At the HSE06 level, a 2D slab of trigonal Sn2PtSe6 [P-31m] (2 layers) shows a calculated band gap of 1.95 eV.
At the PBEsol level, a (100)-oriented surface of tetragonal Ba2TiSe4 [I4/mmm] (12.3 Å film) (remark: doubtful: the gap is so narrow that the bands may be crossed or inverted) shows a calculated band gap of 0.02 eV.